Pb2Be2SSe3 in P3m1 by r²SCAN → density ρ 5.815 g cm⁻³, mean distance to the closest neighbouring atom 2.444 Å, a-axis lattice constant 3.820 Å, lattice parameter c 15.85 Å, average distance from the Pb site to its 4 nearest neighbors 2.907 Å
YOs2GeAs in I4mm by SG4 → E_form -0.45 eV/atom
Sc2Ru4ZnGa in P4/mmm by GGA-PBEsol → electrical resistivity at 300 K 41.5 μΩ cm
HgZnSeS in Cc, uniaxial strain ∥ [010]: -2.4% by GGA-PBEsol → frequency of the lowest Γ-point optical mode (negative values denote imaginary frequencies) 32.16 cm-1